polar orthorhombic (Pca21) Hf0.5Zr0.5O2 with Dy on 18.8% of the cation sites and compensating vacancies on 4.69% of the O sites, stress-free, one quasi-random Hf13Zr13Dy6O61 cell
functional: LDA
remark: not checked against measurements; the polar phase is strongly distorted; a more distorted form of the stress-free polar phase is lower
average high-frequency dielectric constant ε_∞: 5.10

Sr-substituted polar orthorhombic Hf0.75Zr0.25O2 with Sr on 6.25% of cation sites and 3.12% of the O sites vacant to compensate it, zero pressure, one Hf23Zr7Sr2O62 SQS
functional: r²SCAN
remark: not checked against measurements
average high-frequency dielectric constant ε_∞: 4.67